trigonal Zr3C2 in P-3m1 by r²SCAN → theoretical density 6.28 g cm⁻³, E_compound − E_competing phases 39 meV/atom, cohesive energy per atom 7.31 eV atom⁻¹, Fermi-level density of states 0.38 per eV per atom
tetragonal BiOI by r²SCAN+rVV10 → theoretical density 7.94 g cm⁻³, E_compound − E_competing phases -45 meV/atom, cohesive energy per atom 3.38 eV atom⁻¹ [experiment: density 7.92 g/cm³]